Calculated properties

Crystal & Symmetry & System & Functional & Remark & Result \\
\hline
interstitial C at the Σ75 (3 $\bar{4}$ 0)/(2 $\bar{1}$1 10) 52.2° asymmetric grain boundary in CsCl-type NiAl & - & MLIP stability rank 77/108 (rank 1 most stable), solute coverage 0.81 atoms/nm² & DFT-r2SCAN & may depend on the cell's size & nearest-neighbour C–Ni spacing (minimum) 1.82 Å; Voronoi volume of the C solute 7.7 Å3 \\
Ni$_2$Si & Pnma, no. 62 & C$_{i}$ diffusion, (100) in-plane diffusion, highest-lying saddle configuration, carbon neighboured by 4 Ni and 2 Si & DFT-r2SCAN & - & nearest C–Ni separation 1.80 Å; nearest C–Si separation 1.80 Å; distance from C to the nearest ideal Si lattice site 1.35 Å; site-to-site distance d for the C jump 1.95 Å \\